DFT results

Q: What does PBE0-D3(BJ)//ωB97X-D3(BJ) give for gaseous CoF(NH2) (name: amidofluorocobalt) (remark: not checked against measurements; a ground state's spin is unsure)?
A: The adiabatic ionisation energy is 9.14 eV.

Task: estimate the r²SCAN-D4//ωB97X-D3(BJ) result for gaseous CO2 (name: carbon dioxide).
Answer: adiabatic ionisation energy 13.55 eV

Task: estimate the CCSD(T)//ωB97X-D3(BJ) result for gaseous ReO3 (name: rhenium trioxide) (remark: not checked against measurements).
Answer: adiabatic ionisation energy 10.40 eV, EA_v 3.19 eV, adiabatic electron affinity (EA_a) 3.50 eV and anion vertical electron detachment energy (VEDE) 3.58 eV

Task: estimate the ωB97M-V//ωB97X-D3(BJ) result for gaseous HSCHCH2SH (remark: not checked against measurements).
Answer: ionization energy (adiabatic, cation rearranged) 6.87 eV

Task: estimate the B2GP-PLYP-D3(BJ)//ωB97X-D3(BJ) result for gaseous NiO(OH) (name: hydroxooxonickel) (remark: not checked against measurements; a ground state's spin is unsure).
Answer: adiabatic ionisation energy 10.24 eV

Q: What does ωB97M-V//ωB97X-D3(BJ) give for gaseous C4H2F3 (SMILES F[C]1C=CC1(F)F) (remark: not checked against measurements)?
A: The adiabatic ionisation energy is 7.83 eV.

Task: estimate the CCSD(T)//ωB97X-D3(BJ) result for gaseous Sn(O)Me2 (name: dimethyloxotin) (remark: not checked against measurements; the ion is at best metastable).
Answer: adiabatic ionisation energy 8.40 eV

Task: estimate the B2GP-PLYP-D3(BJ)//ωB97X-D3(BJ) result for gaseous GaMe2(CH2tBu) (name: dimethyl(neopentyl)gallium) (remark: not checked against measurements).
Answer: adiabatic ionisation energy 7.99 eV

Task: estimate the PBE0-D3(BJ)//ωB97X-D3(BJ) result for gaseous Sc(NH2) (name: amidoscandium) (remark: not checked against measurements).
Answer: adiabatic ionisation energy 5.95 eV, EA_v 0.44 eV, adiabatic electron affinity (EA_a) 0.53 eV and anion vertical electron detachment energy (VEDE) 0.67 eV

Q: What does ωB97M-V//ωB97X-D3(BJ) give for gaseous AsH(SH) (name: hydrido(sulfanyl)arsenic) (remark: not checked against measurements)?
A: The adiabatic ionisation energy is 8.02 eV.

Task: estimate the r²SCAN-D4//ωB97X-D3(BJ) result for gaseous NbMe (name: methylniobium) (remark: not checked against measurements).
Answer: adiabatic ionisation energy 6.79 eV and EA_v 0.48 eV

Task: estimate the CCSD(T)//ωB97X-D3(BJ) result for gaseous AlH2(NMe2) (name: (dimethylamido)dihydridoaluminium) (remark: not checked against measurements).
Answer: adiabatic ionisation energy 8.21 eV